Simulation summary

Q: What does DFT (PBEsol) give for Pb<sub>3</sub>ZrNb<sub>2</sub>O<sub>9</sub> (Pm)?
A: The mean first-shell distance at the Nb site is 2.024 Å.

Q: What does PBE+D3(BJ) give for Nb<sub>2</sub>O<sub>5</sub> (P2<sub>1</sub>/m)?
A: The mean first-shell distance at the Nb site is 1.873 Å.

Task: estimate the DFT (PBEsol) result for Nb<sub>3</sub>NiSi<sub>4</sub> (Pm).
Answer: mean first-shell distance at the Nb site 2.730 Å

Task: estimate the DFT (PBEsol) result for Al<sub>3</sub>Nb<sub>3</sub>N<sub>8</sub> (Pm).
Answer: mean first-shell distance at the Nb site 1.974 Å

Task: estimate the DFT (PBE) result for NbSi<sub>3</sub>C<sub>2</sub>Ge<sub>2</sub> (Cm).
Answer: mean first-shell distance at the Nb site 2.261 Å

Q: What does DFT-LDA give for NbSiC<sub>2</sub> (Cm)?
A: The mean first-shell distance at the Nb site is 2.166 Å.